Simulation summary

monoclinic BeNa2B2O5 [C2/c]
functional: DFT (PBE)
net moment: 0.00 μB per atom

monoclinic AuNaTe4 [P2/c]
functional: r²SCAN+rVV10
net moment: 0.00 μB per atom